DFT results

DFT-r2SCAN predicts that cubic CoBe5 [F-43m] (remark: the magnetic order is undecided) has a maximum local magnetic moment of 0.13 μ_B, a net magnetization of 0.03 T, a spin polarization ratio at the Fermi energy (absolute value) of 19 % and an energy of the lowest non-ferromagnetic order relative to the ferromagnetic state of 0.0 meV per magnetic atom.
DFT-r2SCAN predicts that tetragonal LiGa2Ge2 [I-42d] has a modulus of elasticity in shear of 26 GPa and a Young's modulus E of 68 GPa.
Boltzmann equation in r2SCAN gives Heusler Ru2TiSn [Fm-3m] (temperature: 300) a κ_l,avg at T = 300 K (r²SCAN) of 19.8 W/(m·K), a minimum principal component of κ_ph(300 K) from the BTE at the r²SCAN level of 19.81 W/(m·K), a κ_ph anisotropy ratio (max/min, 300 K, r2SCAN-BTE) of 1.00, an average phonon broadening relative to mode frequency at 300 K from the BTE with the r2SCAN functional of 0.29 % and an off-diagonal fraction κ_OD/κ_L at 300 K (BTE, r2SCAN) of 0.80 %.
r2SCAN+rVV10 predicts that orthorhombic K2Hg2CdS4(100) [Pbcn] has a VBM depth below vacuum of 5.56 eV.
phonons alone in r2SCAN, at 300 K predicts that orthorhombic VRuB4 [Pmmn] (spin-orbit: if heavy) has a phonon-limited electrical resistivity at 300 K (r2SCAN, including any spin-orbit correction) of 18.41 micro-ohm cm and an electronic mean free path ℓ at T = 300 K from r²SCAN, with any spin–orbit coupling correction included of 8.4 nm.
r2SCAN+rVV10 predicts that rhombohedral Lu2PSe [R-3m] has an enthalpy of formation of -1.93 eV/atom.
AMSET without the carriers' screening of phonons (r2SCAN's bands fitted to HSE06's, with spin-orbit coupling) gives monoclinic Ag2CdNiO4 [P2/c] (temperature: 600, bands: hse06, carriers: electrons, doping: 19) an AMSET electron drift mobility at T = 600 K of 33 cm2/V·s, an AMSET-calculated n-type mobility at 600 K along the axis with the second-highest mobility of 31 cm2/V·s, a ratio of POP to total scattering rate for electrons in the pristine crystal at T = 600 K of 94 %, an intrinsic electron–polar-phonon scattering rate at 600 K of 60.5 per ps, an electron drift mobility μ computed using AMSET at a carrier density of 10¹⁹ cm⁻³ and 600 K of 26 cm2/V·s and an electron conductivity σ_n at 600 K (10¹⁹ electrons/cm³, AMSET) of 42 S/cm.
DFT-r2SCAN gives orthorhombic AlGe2P [Pmm2] an enthalpy of formation of -0.34 eV/atom.